Computed values

## amorphous In-Ga mixed oxide with a molar In-to-Ga ratio of 3:1, In atom (bonded to 5 O at 2.09 to 2.19 Å), quenched structure 7, no defects
LAK on r2SCAN geometries results
remark: such values missed their lab check, which had only other elements; a learned potential made the glass
quadrupole coupling C_Q of ¹¹⁵In: 194 MHz

## amorphous mixed oxide of indium, gallium and zinc in the atomic proportions 3:2:1, In atom (bonded to 5 O and 1 H; to 6 O without the defect; 1.96 Å from the defect) at an O vacancy holding one H (charge +1; as H on metal; the missing O was bonded to 1 In, 2 Ga and 1 Zn; nearest metals Ga at 1.8 Å, In at 2.0 Å, Ga at 2.6 Å, Zn at 3.1 Å and Ga at 3.2 Å)
DFT-r2SCAN results
remark: such values missed their lab check, which had only other elements; a learned potential made the glass
quadrupole coupling C_Q of ¹¹⁵In: 194 MHz
field-gradient asymmetry η: 0.83

## amorphous mixed oxide of indium, gallium and zinc in the atomic proportions 5:1:3, In atom (bonded to 5 O and 1 H; to 5 O without the defect; 1.93 Å from the defect) at an O vacancy with one H 3.7 Å away (charge +1; as H on metal; the missing O was bonded to 3 In and 1 Zn; the metals nearest to the vacant site are Zn at 1.6 Å, In at 2.1 Å, In at 2.6 Å, Zn at 3.0 Å and In at 3.0 Å)
DFT-r2SCAN results
remark: such values missed their lab check, which had only other elements; a learned potential made the glass
quadrupole coupling C_Q of ¹¹⁵In: 125 MHz
field-gradient asymmetry η: 0.37

## amorphous mixed oxide of indium, gallium and zinc in the atomic proportions 3:1:1, In atom (bonded to 4 O; to 5 O without the defect; 3.07 Å from the defect) at an O vacancy (charge +2; the missing O was bonded to 4 In; nearest metals In at 2.2 Å, In at 2.5 Å, In at 2.6 Å, In at 2.7 Å and In at 3.1 Å)
HSE06 on r2SCAN geometries results
remark: such values missed their lab check, which had only other elements; a learned potential made the glass
quadrupole coupling C_Q of ¹¹⁵In: -94 MHz

## amorphous In-Ga-Zn oxide (In:Ga:Zn = 2:3:1), In atom (bonded to 5 O; 2.70 Å from the defect) at interstitial H (charge +1; as a hydroxyl; nearest metals Zn at 2.5 Å, Ga at 2.6 Å, In at 2.6 Å, In at 2.7 Å and In at 2.7 Å)
LAK on r2SCAN geometries results
remark: such values missed their lab check, which had only other elements; a learned potential made the glass
quadrupole coupling C_Q of ¹¹⁵In: 113 MHz

## amorphous In$_2$O$_3$ (a-In$_2$O$_3$), In atom (bonded to 5 O; to 6 O without the defect; 2.56 Å from the defect) at an O vacancy holding one H (charge +1; as H on metal; the missing O was bonded to 4 In; nearest metals In at 2.3 Å, In at 2.4 Å, In at 2.5 Å, In at 2.6 Å and In at 3.5 Å)
HSE06 on r2SCAN geometries results
remark: such values missed their lab check, which had only other elements; a learned potential made the glass
quadrupole coupling C_Q of ¹¹⁵In: -307 MHz

## amorphous In-Zn mixed oxide with a molar In-to-Zn ratio of 5:1, In atom (bonded to 5 O; to 6 O without the defect; 2.64 Å from the defect) at an O vacancy (charge +2; the missing O was bonded to 3 In; nearest metals In at 2.5 Å, In at 2.6 Å, In at 2.6 Å, In at 3.4 Å and In at 3.4 Å)
HSE06 on r2SCAN geometries results
remark: such values missed their lab check, which had only other elements; a learned potential made the glass
quadrupole coupling C_Q of ¹¹⁵In: -261 MHz

## amorphous In-Ga-Zn oxide (In:Ga:Zn = 1:4:1), In atom (bonded to 6 O; 3.55 Å from the defect) at an O vacancy holding one H (charge -1; as H on metal; the missing O was bonded to 1 In and 2 Ga; nearest metals Ga at 1.8 Å, Ga at 2.0 Å, In at 2.5 Å, Zn at 3.3 Å and Ga at 3.4 Å)
HSE06 on r2SCAN geometries results
remark: such values missed their lab check, which had only other elements; a learned potential made the glass; it may ionize in a larger cell; metals trap two of the electrons, and in HSE06 such forms are almost never as stable as charge +1
quadrupole coupling C_Q of ¹¹⁵In: 141 MHz

## amorphous In-Ga mixed oxide with a molar In-to-Ga ratio of 1:5, In atom (neighbours O at 2.14, 2.17, 2.24, 2.25 and 2.40 Å; H at 1.72 Å; nearest metal Ga at 3.11 Å; 1.72 Å from the defect) at interstitial H (charge -1; as H on metal; nearest metals In at 1.7 Å, Ga at 2.3 Å, Ga at 2.7 Å, Ga at 2.9 Å and Ga at 3.0 Å)
DFT-r2SCAN results
remark: such values missed their lab check, which had only other elements; a learned potential made the glass; usually not the lowest form at this charge; includes a lasting rearrangement of the glass
quadrupole coupling C_Q of ¹¹⁵In: -409 MHz
field-gradient asymmetry η: 0.68

## amorphous mixed oxide of indium, gallium and zinc in the atomic proportions 3:1:2, In atom (with a share of the trapped electrons; neighbours O at 2.06, 2.15 and 2.16 Å; nearest metal In at 2.87 Å; 1.28 Å from the defect) at an O vacancy with one H 4.0 Å away (charge -1; as H on metal; the missing O was bonded to 2 In and 2 Zn; the metals nearest to the vacant site are In at 1.3 Å, In at 1.7 Å, In at 2.8 Å, Zn at 3.8 Å and Ga at 3.8 Å)
DFT-r2SCAN results
remark: such values missed their lab check, which had only other elements; a learned potential made the glass; metals trap two of the electrons, and in HSE06 such forms are almost never as stable as charge +1
quadrupole coupling C_Q of ¹¹⁵In: 379 MHz
field-gradient asymmetry η: 0.51

## amorphous mixed oxide of indium, gallium and zinc in the atomic proportions 2:1:2, In atom (bonded to 5 O; to 6 O without the defect; 3.95 Å from the defect) at an O vacancy holding one H (charge +1; as H on metal; the missing O was bonded to 2 Ga and 1 Zn; nearest metals Ga at 1.7 Å, Zn at 2.1 Å, Ga at 2.8 Å, Zn at 2.9 Å and In at 3.4 Å)
HSE06 on r2SCAN geometries results
remark: such values missed their lab check, which had only other elements; a learned potential made the glass; includes a lasting rearrangement of the glass
quadrupole coupling C_Q of ¹¹⁵In: 170 MHz

## amorphous In-Ga mixed oxide with a molar In-to-Ga ratio of 2:1, In atom (with a share of the trapped electrons; neighbours O at 2.10, 2.21, 2.24, 2.29 and 2.37 Å; nearest metal Ga at 3.10 Å; 2.06 Å from the defect) at an O vacancy (charge 0; the missing O was bonded to 2 In and 1 Ga; nearest metals In at 1.9 Å, In at 2.1 Å, Ga at 2.2 Å, In at 3.6 Å and In at 3.6 Å)
HSE06 on r2SCAN geometries results
remark: such values missed their lab check, which had only other elements; a learned potential made the glass; it may ionize in a larger cell; the sign means little, as η is near 1
quadrupole coupling C_Q of ¹¹⁵In: -129 MHz
field-gradient asymmetry η: 0.96

## amorphous In-Ga-Zn oxide (In:Ga:Zn = 10:1:1), In atom (bonded to 5 O; 3.03 Å from the defect) at an O vacancy holding two H (charge 0; as two H on metals; the missing O was bonded to 3 In and 1 Ga; nearest metals Ga at 1.8 Å, In at 2.3 Å, In at 2.4 Å, In at 2.5 Å and In at 3.6 Å)
DFT-r2SCAN results
remark: such values missed their lab check, which had only other elements; a learned potential made the glass; includes a lasting rearrangement of the glass
quadrupole coupling C_Q of ¹¹⁵In: 200 MHz
field-gradient asymmetry η: 0.85

## amorphous mixed oxide of indium, gallium and zinc in the atomic proportions 1:2:1, In atom (bonded to 5 O at 2.09 to 2.19 Å), quenched structure 8, no defects
r2SCAN with semicore states results
remark: such values missed their lab check, which had only other elements; a learned potential made the glass
quadrupole coupling C_Q of ¹¹⁵In: 262 MHz

## amorphous In-Zn oxide (In:Zn = 2:1), In atom (bonded to 5 O; 3.56 Å from the defect) at an O vacancy holding two H (charge +2; as one H on metal and a hydroxyl; the missing O was bonded to 3 In and 1 Zn; nearest metals In at 2.1 Å, In at 2.1 Å, In at 2.6 Å, Zn at 2.9 Å and In at 3.2 Å)
HSE06 on r2SCAN geometries results
remark: such values missed their lab check, which had only other elements; a learned potential made the glass
quadrupole coupling C_Q of ¹¹⁵In: 270 MHz

## amorphous In-Zn mixed oxide with a molar In-to-Zn ratio of 1:3, In atom (bonded to 5 O; 3.89 Å from the defect) at an O vacancy (charge 0; the missing O was bonded to 4 Zn; nearest metals Zn at 1.2 Å, Zn at 1.5 Å, Zn at 2.6 Å, Zn at 3.0 Å and Zn at 3.0 Å)
HSE06 on r2SCAN geometries results
remark: such values missed their lab check, which had only other elements; a learned potential made the glass; it may ionize in a larger cell; includes a lasting rearrangement of the glass
quadrupole coupling C_Q of ¹¹⁵In: 153 MHz